Computed values

Ti5As2 (space group P21/m)
functional: r²SCAN+rVV10
formation enthalpy: -0.84 eV per atom

monoclinic V$_3$Al$_2$GaO$_{12}$ (space group C2, no. 5)
functional: r²SCAN, Reuss's bound at 300 K
r2SCAN Reuss-averaged bulk modulus at 300 K: 13.9 GPa

perovskite CdVO3 (space group Pnma)
functional: r²SCAN+U
calculated E$_g$^dir: 0.72 eV

tetragonal CoFeNbLiP$_2$ (space group P$\bar{4}$m2, no. 115)
functional: DFT (r2SCAN)
total magnetic moment per atom: 0.00 μ_B/atom

perovskite VMnO$_3$
functional: r²SCAN+U
volume per atom: 10.0 Å3/atom

ZnCoO2 (space group P3m1)
functional: r²SCAN+U
formation enthalpy: -1.47 eV per atom

hexagonal Cr$_3$TeSe$_2$ (space group P6$_3$/mmc, no. 194), (10$\bar{1}$1) surface plane
functional: r²SCAN+rVV10
γ$_{surf}$: 0.74 J/m2

stannite-type SnMgCu$_2$S$_4$
functional: r²SCAN+rVV10
G: 26 GPa
elastic modulus: 69 GPa

CuFeO2 (space group P3m1)
functional: r²SCAN+U
G: 17 GPa
elastic modulus: 49 GPa

cubic Nb (space group Im$\bar{3}$m, no. 229)
functional: DFT (r2SCAN)
total magnetic moment per atom: 0.00 μ_B/atom

Y4Si7 (space group C2), no spin
functional: DFT (r2SCAN)
formation enthalpy: -0.70 eV per atom

tetragonal MnCdGeO$_4$ (space group P4$_1$22, no. 91)
functional: r²SCAN+U+rVV10
G: 50 GPa
elastic modulus: 135 GPa